When the complex formed by a silicon dopant on a gallium site and a gallium vacancy defect in gallium phosphide (charge +1, spin 3/2, about Cs symmetry, nucleus: P with 4 Ga at 2.36 to 2.37 Å, 3.79 Å from the atom with the most spin) is calculated with DFT-HSE06 (remark: the ground state is unsure), the spin density integrated over the atom's Voronoi cell is 0.047 electrons, the net s-electron spin within the atom's projector augmented-wave sphere is 0.002 electrons and the N<sub>p</sub>↑ − N<sub>p</sub>↓ in the atom's PAW sphere is 0.028 electrons.
When a Sc atom (bonded to 11 C, and to O of the surface) of intact adsorbed Sc(MeCp)3 on α-cristobalite SiO<sub>2</sub>(101) surface with 4.9 single silanol groups per nm² (0.61 nm⁻² coverage) is calculated with HSE06 ΔSCF on r2SCAN+rVV10 geometries (remark: not checked against measurements; partly dissociated, with a bond stretched by over 18%; less sure for a transition metal in a compound), the core-level Sc 2p3/2 binding-energy shift (relative to Sc bonded to 15 C in gaseous Sc(MeCp)3) is -0.46 eV.
We ran PBEsol on HSE06 geometries on an iridium dopant on an aluminum site in alpha-aluminum oxide [R-3c, rhombohedral] (charge +2, spin 1, about C1 symmetry, nucleus: O with 3 Al at 1.93 to 2.11 Å and 1 Ir at 1.94 Å, 1.94 Å from the atom with the most spin) and found that its Fermi contact hyperfine coupling a<sub>iso</sub> of ¹⁷O is -1.81 MHz, its anisotropic part b of the ¹⁷O hyperfine interaction (A∥ = a<sub>iso</sub> + 2b) is 4.74 MHz, its ¹⁷O quadrupole coupling constant is -3.68 MHz and its spin density integrated over the atom's Voronoi cell is 0.114 electrons.
When H-saturated Ge(110) (one H bonded to each top Ge atom) after 2.9 HCl per nm² have been adsorbed (surface unit cell of 1.36 nm²) is calculated with r2SCAN+rVV10 (remark: a rebuilt layer, which a real surface needn't reach), the mean atoms-in-molecules (AIM) charge by Bader partitioning for added H with Ge coordination number 1 is -0.29 e and the mean H-Ge bond length for added H bonded to 1 Ge is 1.528 Å.
When gaseous GeF2Cl2 (name: dichlorodifluorogermane) is calculated with G0W0@ωB97X-D3(BJ)//ωB97X-D3(BJ) (remark: not checked against measurements), the binding energy of occupied level 10, counted from the highest, with levels of like energy grouped is 26.1 eV, the binding energy of occupied level 11, counted from the highest, with levels of like energy grouped is 27.0 eV and the binding energy of occupied level 12, counted from the highest, with levels of like energy grouped is 37.3 eV.
We ran ωB97X-D3(BJ) on the transition state of the gas-phase ligand exchange GaF3 + Si(CH3)3(N(CH3)2) → Ga(N(CH3)2)F2 + SiF(CH3)3 (on the singlet potential energy surface) and found that its magnitude of the imaginary wavenumber is 118 cm⁻¹ and its Hirshfeld group charge Q of the atoms originating from the first reactant is -0.15 e.
We ran PBE0-D3(BJ) on r2SCAN+rVV10 geometries on the reaction Hf-O + H2S → Hf-SH + H-O of one molecule with one Hf-O bond in amorphous HfSiO4 (at one 2 Å bond picked for a low transition state, with the attacked Hf bonded to 6 O, and the leaving O to 1 Si and 1 Hf at an angle of 164° to the bond) (remark: a learned potential made the glass) and found that its calculated Γ-point band gap of the cell before the molecule is introduced is 6.72 eV and its calculated Γ-point band gap of the supercell in the pre-reaction complex is 6.64 eV.
We ran DD-RSH-CAM on Sr on Ge's site in cristobalite-like GeSe2 [I-42d] and found that its (2+/0) transition level above the valence band is 0.67 eV, its (2+/0) transition level below the conduction band is 2.18 eV, its (0/2-) transition level above the valence band is 1.63 eV and its (0/2-) transition level below the conduction band is 1.22 eV.
We ran optB86b-vdW on r2SCAN geometries on vacancy-assisted nickel migration in hexagonal hafnium diboride [P6/mmm, hexagonal] (Hf sublattice, paired with V_Hf, rich limits at the elemental references or the onset of spontaneous vacancy formation, other compounds not considered) (remark: the same calculation in r2SCAN missed its lab check; may not be converged with the cell's size; a lower path may be missing; diffusion in real samples may be far faster) and found that its Q with thermal equilibrium vacancies (Hf-rich limit) is 9.23 eV and its Q with thermal equilibrium vacancies (B-rich limit) is 6.11 eV.
When the manganese interstitial in corundum-type gallium(III) oxide is calculated with DFT-r2SCAN (remark: this charge state isn't settled), the nearest-neighbour Mn–O distance, charge state +3 is 1.94 Å.
We ran HSE06 on r2SCAN geometries on an O atom (bonded to 2 Ga and 1 Zn at 1.77 to 1.95 Å) in amorphous phase of In-Ga-Zn-O with 1:4:1 cation stoichiometry (defect-free quenched configuration #6) (remark: such values missed their lab check; a learned potential made the glass) and found that its ¹⁷O quadrupolar coupling constant C_Q is 4.17 MHz.
We ran DFT-r2SCAN on fcc Rh Σ7 (321)[-111] symmetrical tilt boundary containing Mg (area per solute atom of 0.81 nm²) (remark: this method missed its lab check) and found that its minimum segregation energy over all sites, relative to a substitutional site in bulk Rh (negative if bound) is -0.18 eV.